TaNbC₂ (P4/mmm, no. 123), (110)-oriented surface, 4.4 Å thick by WC -> electronic density of states near the Fermi level (within about 0.2 eV) 0.390 states/eV per atom
In₃AlN₄ (Pm, no. 6), V(In) (q = 0) (site 2 of 3), 32-atom supercell, elemental reference states by GGA-PBE -> defect formation enthalpy ΔHf 5.86 eV